Computed values

formula & space group & system & measured & theory & calculated direct gap E_g,dir [eV] \\
\hline
rhombohedral Sr2AsCl(11-20) & R-3m, rhombohedral & 6.7 Å thick & - & LDA & 0.404 \\
HgF2 & Fm-3m & (110) surface, 9.8 Å film & - & HSE06 & 2.859 \\
monoclinic KSnFI2 & P21/m, monoclinic & 2D sheet, 1L nanosheet & - & HSE06+D3 & 3.553 \\
Rb2O & - & (10-10) thin film, ~14 Å thick, outermost Rb replaced by Cs & - & HSE12s & 1.176 \\
monoclinic Na4GaI5(100) & C2/m, monoclinic & 19.7 Å thick & - & HSE06 & 3.685 \\
Ruddlesden-Popper Ba2ZrO4(100) & - & 8.3 Å thick & - & HSE06 & 3.857 \\
Ba7Sb4O & C2/m & - & - & PBEsol & 1.104 \\
orthorhombic Ba2PbF6 & Immm, orthorhombic & - & - & HISS & 7.410 \\
trigonal KRhSe2(10-10) & P-3m1, trigonal & 13.2 Å thick & - & r2SCAN & 0.715 \\
orthorhombic ZnSnN2 & Pna21, orthorhombic & - & - & HSE12s & 1.530 \\
rutile-type CaCl2(101) & - & 10.4 Å thick & bulk CaCl2 (Pnnm): band gap = 10.5 eV (single crystal, XPS and quantum yield) & HSE06 & 6.295 \\
GeSi3 & Pmmn & (100) surface, 7.8 Å film, hydrogen-capped & - & HSE06 & 1.835 \\